First-principles data

ωB97X-D3(BJ) predicts that the transition state of the gas-phase ligand exchange Pt(MeCp)(CH3)3 + Al(CH3)2Cl → Pt(MeCp)(CH3)2Cl + Al(CH3)3 (singlet path, step 2 of 2) has a separation of the aluminum and carbon atoms between which the reaction forms a bond of 1.98 Å and a Mayer bond order of the Al–C bond formed in the reaction of 1.05.
ωB97M-V//ωB97X-D3(BJ) gives the gas-phase dissociative electron attachment e⁻ + GeCl2(OtBu) → GeCl(OtBu) + Cl⁻ (remark: not checked against measurements) a minimum energy thermochemically required for the reaction at 0 K of -1.74 eV.
RPBE gives the [1-10] asymmetric tilt grain boundary Σ11 (441)//(-2-25) of fcc iridium (remark: the same calculation in r2SCAN missed its lab check) an interfacial energy of the grain boundary of 1.322 J m⁻².
B2GP-PLYP-D3(BJ)//ωB97X-D3(BJ) gives the SiF3⁻ + OCH2CF3 channel of dissociative attachment to SiF3(OCH2CF3) in the gas phase (remark: not checked against measurements) a minimum energy thermochemically required for the reaction at 0 K of 3.06 eV.
HSE06 (partly with r2SCAN force constants) + T-matrix and Boltzmann transport predicts that Hf_{Be} in bromellite (beryllium monoxide) (charge +2, no free-carrier scattering, 1e20 defects/cm³, averaged over directions) (remark: the same calculation in r2SCAN missed its lab check on dopants that give free carriers; rough, as a distortion around the defect is nearly unstable) has a κ_lat at 300 K with the defects modeled as pure mass disorder of 190 W/(m·K).
ωB97M-V/SMD//B3LYP-D4 gives the reaction of the F⁻ anion with Ti(OH)2F–OTi(OH)3 (model compound for TiO2) that cleaves the Ti–O linkage in water (3 further explicit waters, etchant at 1 mol/L, a path on which the metal first binds the new group) (remark: this method missed its lab check; includes the metal's uptake of water; the metal may hold too few waters; forms with a further bridge, which can be much lower, were left out) an electronic energy change on forming the reactant complex from the isolated reactants of -79.4 kJ/mol, an electronic energy change from the separated reactants to the first transition state (forming the Ti-F bond) of -73.8 kJ/mol, a ΔEel(INT1, bond intact, new non-aqua ligand on the metal) vs. separated reactants of -129.2 kJ/mol, a TS2 electronic energy (H transfer, vs. free reactants) of -77.6 kJ/mol, an electronic energy of the second intermediate (bond intact, new non-water ligand on the metal) relative to separated reactants of -104.2 kJ/mol and an electronic energy of the titanium–oxygen bond cleavage transition state (TS3) referenced to the infinitely separated reactants of -75.6 kJ/mol.
DFT (r2SCAN) gives an O atom (neighbours Ga at 1.85 Å (which has 4 O), In at 2.09 Å (5 O), In at 2.23 Å (5 O); 2.83 Å from the defect) at an O vacancy (charge +2; the missing O was bonded to 3 In and 1 Ga; nearest metals In at 2.2 Å, Ga at 2.2 Å, In at 2.4 Å, In at 2.9 Å and Zn at 3.5 Å) in amorphous InGaZnO4 (remark: such values missed their lab check; a learned potential made the glass) a ¹⁷O QCC (C_Q) of -4.39 MHz and an asymmetry parameter of the nuclear quadrupole interaction of 0.61.
transition-state theory on optB88-vdW//r2SCAN+rVV10 gives the reaction Ru(tmm)(CO)3 → C7H5O3Ru* + H* (by C-H scission; Ru(tmm)(CO)3 = tricarbonyl(trimethylenemethane)ruthenium) at a full inhibitor layer of acetylacetone (enol) (bound by Hacac → C5H7O2* + ½ H2; 3.3 per nm²) on bare (110) face of molybdenum (1.54 nm² cell, gas at 10 Pa) (remark: not checked against measurements; with estimated vibrations) a log10 of the rate constant from the adsorbed state in s⁻¹ at 250 °C of -17.3.
scalar-relativistic PBE0 gives an isolated neutral Be–La atom pair (lowest electronic state found, classical scattering by the repulsive part of the potential, by centre-of-mass energy) (remark: not checked against measurements) an elastic momentum-transfer cross section Qm at 100 eV of 2.73 Å², an elastic momentum-transfer cross section Qm at 300 eV of 1.44 Å², an elastic momentum-transfer cross section Qm at 1000 eV of 0.638 Å² and an elastic momentum-transfer cross section Qm at 3000 eV of 0.262 Å².
rev-vdW-DF2 gives HCOOH adsorbed on Ru(0001) (remark: this method missed its lab check) a chemisorption or physisorption energy (negative if bound) of -0.84 eV and a ΔEf (vs. H2O(g), CH4(g), H2(g)) of 1.13 eV.
HSE06 on r2SCAN geometries gives an O atom (bonded to 2 Ga and 1 Zn; 2.73 Å from the defect) at interstitial H (charge -1; as H on metal; nearest metals Zn at 1.7 Å, Zn at 1.8 Å, Ga at 2.5 Å, Zn at 3.1 Å and Ga at 3.3 Å) in amorphous Ga-Zn-O with Ga:Zn = 1:1 (remark: such values missed their lab check; a learned potential made the glass; usually not the lowest form at this charge) a ¹⁷O QCC (C_Q) of 6.13 MHz.
r2SCAN-D4//PBE0-D3(BJ) predicts that the gas-phase reaction [Sc(SH)3]2 → 2 Sc(SH)3 (remark: not checked against measurements) has a ΔH_298K of dissociation of 217.0 kJ/mol.
PBE0-D3(BJ)//ωB97X-D3(BJ) gives the gas-phase dissociative electron attachment e⁻ + AlH2(iPr) → AlH(iPr) + H⁻ (remark: not checked against measurements) a minimum energy thermochemically required for the reaction at 0 K of 2.76 eV.
TASK gives a Si dangling bond (backed by three Si, a centre of the Pb family) near the interface of SiO2 on strained Si0.75Ge0.25(110), lattice-matched in-plane to Si (0.8 Å into the Si0.75Ge0.25 from interface 2) (remark: one site in one model; one charge is only metastable; the same calculation in HSE06 failed its lab check on Si and SiC) a (+1/0) charge transition level above the VBM of Si0.75Ge0.25 of -0.26 eV.
RPBE predicts that Cu self-diffusion along the Σ13 (510)[001] symmetric tilt grain boundary in fcc Cu (remark: the same calculation in r2SCAN missed its lab check) has an energy required to form a Cu vacancy of 0.24 eV and an energy required to form a Cu self-interstitial of 0.19 eV.
B2GP-PLYP-D3(BJ)//ωB97X-D3(BJ) gives the gas-phase ion-pair formation e⁻ + Me2NNH2 → (CH3)2NNH⁺ + H⁻ + e⁻ (parent molecule: 1,1-dimethylhydrazine) (remark: not checked against measurements) a minimum energy thermochemically required for the reaction at 0 K of 9.28 eV.
HSE06 ΔSCF on r2SCAN geometries predicts that Sn on C's site next to a vacancy of C in C in Fd-3m (charge -2, atom: Sn with 14 C at 2.08 to 2.70 Å, part of the defect) (remark: such values missed their lab check, which had only other elements) has a ΔEB(Sn 3d) relative to Sn_C (q = 0) of -2.64 eV.
DFT (r2SCAN) predicts that wz-AlN:Mg,Ge with 8.33% Mg and 8.33% Ge as percentages of all cation sites (stress-free, one quasi-random Al40Mg4Ge4N48 cell) (remark: not checked against measurements) has a unit-cell dimension a of 3.129 Å and a unit-cell parameter c of 5.017 Å.
DFT (r2SCAN) gives single missing O atom in a stack of amorphous Al2O3 between two Pt(111) electrodes (7.5 Å from the electrode's outer plane at interface 1, in the amorphous Al2O3, at a site bonded to 3 Al, 9.9×10¹³ per cm²) (remark: one site in one model; includes another atom's leaving its site; the charge is unsure) a defect charge q for the Fermi level at that of the electrode of 2 e.
DFT (r2SCAN) gives Al on Hf's site in monoclinic HfO2 in P21/c (net spin 2 μB at charge +1 and 1 μB at charge 0) (remark: the same atoms are lower as another defect; one charge would lose its carrier to a band; the host also self-traps holes; such energies were too low in their lab check) a vertical photoionisation energy for hole release from charge state +1 of 0.60 eV.
r2SCAN + T-matrix and Boltzmann transport predicts that As_{Al} in sapphire (aluminum(III) oxide) (neutral, 1e20 defects/cm³, averaged over directions) (remark: this method missed its lab check) has a phonon thermal conductivity kph at 300 K for a Casimir length of 20 nm of 10.9 W/(m·K), a phonon thermal conductivity kph at 300 K for a Casimir length of 100 nm of 16.8 W/(m·K) and a phonon thermal conductivity kph at 300 K for a Casimir length of 1000 nm of 24.4 W/(m·K).
RPBE//rev-vdW-DF2 predicts that the reaction of adsorbed Al(CH3CH(CH2)CH3)3 with adsorbed NiCl2 to give adsorbed Al(CH3CH(CH2)CH3)3Cl and NiCl on the Al/Ni-terminated (110) surface of NiAl (remark: DFT didn't follow the whole path) has an activation energy Ea (reference: reactants adsorbed separately) of 0.65 eV.
PBEsol on r2SCAN geometries predicts that the recoil ejection of Cl from the surface of initially clean W(110) with 10.6 Cl atoms added per nm² (kick along the outward normal to the Cl atom, which has 1 Cl-W bond to the surface and is outermost, 0.85 nm² cell at 0 K) (remark: the same calculation in r2SCAN missed its lab check on differences between elements' cohesive energies) has an unrelaxed removal energy of neutral Cl (all atoms fixed) of 3.91 eV.
scalar-relativistic r2SCAN gives an isolated pair of neutral Tc and Ba atoms (lowest electronic state found, positive if the Ba end is positive) a dipole at 1.4 Å internuclear separation of 0.18 D, a dipole at 1.5 Å internuclear separation of 0.38 D, a dipole at 1.6 Å internuclear separation of 0.71 D, a dipole at 1.8 Å internuclear separation of 1.64 D, a dipole at 2 Å internuclear separation of 2.74 D and a dipole at 2.2 Å internuclear separation of 5.95 D.
scalar-relativistic Hartree-Fock predicts that an isolated pair of neutral Ni and Y atoms (lowest electronic state found, relative to the separate atoms) (remark: not checked against measurements) has an E_int at R = 0.25 Å of 11068.3 eV, an E_int at R = 0.3 Å of 7203.8 eV, an E_int at R = 0.35 Å of 4792.6 eV, an E_int at R = 0.4 Å of 3344.4 eV, an E_int at R = 0.45 Å of 2395.2 eV and an E_int at R = 0.5 Å of 1743.7 eV.
PBE0-D3(BJ)//ωB97X-D3(BJ) gives the gas-phase dissociative ionization e⁻ + MoCpCl(CO)3 → MoCp(CO)3 + Cl⁺ + 2 e⁻ (remark: not checked against measurements) a minimum energy thermochemically required for the reaction at 0 K of 16.05 eV.
LAK on r2SCAN geometries gives an O atom (bonded to 2 In and 2 Zn; 3.07 Å from the defect) at an O vacancy (charge 0; the missing O was bonded to 2 In and 1 Zn; nearest metals Zn at 1.7 Å, In at 1.7 Å, In at 2.1 Å, In at 3.2 Å and In at 3.4 Å) in amorphous In-Zn-O with In:Zn = 1:1 (remark: such values missed their lab check; a learned potential made the glass) a ¹⁷O QCC (C_Q) of -2.08 MHz.
ωB97X-D3(BJ) predicts that the transition state of the gas-phase ligand exchange Ir(acac)(CO)2 + SiH2I2 → IrI(CO)2 + SiH2IOC(CH3)(CHC(CH3)(O)) (singlet path, step 1 of 2; acac: acetylacetonate) has a separation of the silicon and oxygen atoms between which the reaction forms a bond of 2.00 Å and a Mayer bond order of the Si–O bond formed in the reaction of 0.42.
scalar-relativistic r2SCAN predicts that an isolated neutral Rb–Hg atom pair (lowest electronic state found) has a highest occupied molecular orbital (HOMO) energy at r = 0.35 Å of -4.65 eV, a highest occupied molecular orbital (HOMO) energy at r = 0.4 Å of -2.26 eV, a highest occupied molecular orbital (HOMO) energy at r = 0.45 Å of -2.34 eV, a highest occupied molecular orbital (HOMO) energy at r = 0.5 Å of -3.03 eV, a highest occupied molecular orbital (HOMO) energy at r = 0.6 Å of -3.29 eV and a highest occupied molecular orbital (HOMO) energy at r = 0.7 Å of -2.93 eV.
r2SCAN+rVV10 gives a 2-atom Bi cluster on Si(100)-(2×1), with one H on each dimer atom (unreacted with the surface) (remark: this method missed its lab check) an energy of the heaped or upright form less the flat-lying form of -0.02 eV.
HSE06 at r2SCAN's lattice predicts that F_{i} in hexagonal gallium mononitride (charge -1, C3v symmetry, local vibrational mode: the highest of 4 found about its light atoms, mostly of atoms other than the defect's F) (remark: further local modes may be missing) has a wave number within the harmonic approximation of 815 1/cm.
rev-vdW-DF2 gives cyclo[CCHCHCHCH] adsorbed on Ni/Si-terminated NiSi(111) precovered with 13.0 Si per nm² (1.16 nm² cell) a shortest C–Si bond length between adsorbate and surface of 1.87 Å, a length of the longest C-C bond within the adsorbed species of 1.51 Å and a r_max(C–H), adsorbate-internal bonds of 1.10 Å.